| crystal | symmetry | case | method | remark | result | measured |
|---|---|---|---|---|---|---|
| InGaS2 | - | isolated sheet | PET-OMat-S (machine-learned potential) | without LO-TO splitting | highest Γ-point phonon frequency 306 cm⁻¹ | - |
| Ti2V2Si3Pd | Pmmm | - | DFT (r2SCAN) | - | density 5.877 g/cm3; average nearest-neighbour interatomic distance 2.555 Å; lattice parameter along the a axis 3.488 Å; b-axis lattice constant 4.058 Å; unit-cell parameter c 7.751 Å; average Pd-site bond length (12 nearest neighbors) 2.756 Å | - |
| Rb2AuCuO2 | C2/m, monoclinic | - | DFT-PBE | doubtful | mh* (harmonic average over directions) 0.644 mₑ | - |
| carborundum | P3m1, trigonal | under an applied pressure of 1.5 GPa | RPBE | - | mh* (harmonic average over directions) 0.559 mₑ | SiC (phase not stated) at ambient pressure: hole mass = 1 m_e (mean value) |
| HgCdSSe | Pmm2, orthorhombic | - | PET-OMat-S (machine-learned potential) | without LO-TO splitting | highest Γ-point phonon frequency 232 cm⁻¹ | - |
| CoNiB2 | Amm2, orthorhombic | biaxial ε∥ = -1.5%, (001) plane | DFT (LDA) | - | calculated electronic band gap 0.00 eV | - |
| Li2FeOF3 | P41 | - | PBE+U | - | maximum site-projected spin moment 4.280 Bohr magnetons | - |
| Y3Ni2Si3 | Cmcm, orthorhombic | - | DFT-PBE | - | formation energy per atom -0.84 eV atom⁻¹ | - |
| TiMoCN | R3m | - | DFT (LDA) | - | average DOS within approximately ±0.2 eV of the Fermi level 0.402 states/eV per atom; ⟨vF⟩ 5.134 10⁵ m/s | - |
| RbCu2FeO3 | Pnma, orthorhombic | - | PBE+U | - | formation energy per atom -1.08 eV atom⁻¹ | - |
| LiCr2InF8 | I422, tetragonal | - | DFT-PBE | - | electron band mass 0.73 mₑ | - |
| 2H-copper(I) gallium oxide | P63/mmc, hexagonal | - | hybrid DFT (HSE06) | - | calculated electronic band gap 2.46 eV | CuGaO2 (phase not stated): optical gap = 3.6 eV (direct absorption edge, at F and L points) |